Simulation summary

r2SCAN gives Nb1 P1 Se1 [Immm, orthorhombic] a density of 6.38 g/cm³, an energy above competing phases of 57 meV/atom, a cohesive energy of 4.95 eV/atom and a states at Fermi level of 0.35 per eV per atom.

Measurements on LiGaS2 (Pna21) find a density of 2.94 g/cm³ (calculated X-ray density). r2SCAN predicts that lithium gallium sulfide [Pna21, orthorhombic] has a density of 2.91 g/cm³, an energy above competing phases of -103 meV/atom and a cohesive energy of 3.77 eV/atom.